Crystal, Symmetry, Functional, Formation energy [eV/atom]
cubic RbKSe, F-43m, r2SCAN+rVV10, -1.27
tetragonal GdPt4Cd2, I4/mmm, DFT-r2SCAN, -0.61
rhombohedral Bi2Sn2Ge5Te10, R3m, r2SCAN+rVV10, -0.14
tetragonal Fe2WO6, I4/mmm, DFT-PBE, -1.64
tetragonal ErAu2, I4/mmm, DFT-PBE, -0.89
ThFeNi4, F-43m, DFT-r2SCAN, -0.17
orthorhombic Na2PuF6, Immm, DFT-r2SCAN, -3.55
orthorhombic Re2CoRu, Pmm2, DFT-r2SCAN, -0.01